Computed values

ordered CaGa2Sn0.5Ge0.5 (Cmmm)
functional: OFR2
remark: doubtful: it includes the strain energy of another functional's geometry
energy relative to the composition-weighted average of CaGa2Sn and CaGa2Ge in their P4/mmm forms: 5.323 meV/atom

Ba2MoO4 (I4/mmm), neutral B interstitial, 35-atom cell
functional: HSE06
electronic density of states near the Fermi level (within about 0.4 eV): 0.262 states/eV per atom

Yb2InGe2 (P4/mbm), Cd replacing In, sublattice concentration 1/6
functional: MACE-MPA-0 (machine-learned potential)
ΔE_sub: -0.03 eV

VMn2Zn (P4/mmm), neutral Zn-on-vanadium antisite defect, periodic cell with 32 atoms
functional: r2SCAN
remark: doubtful
electronic density of states near the Fermi level (within about 0.4 eV): 0.466 states/eV per atom
spin polarization near the Fermi level: -4.70 %
net spin magnetization integrated over the cell: 37.65 μ_B
largest atomic spin magnetic moment: 3.555 μ_B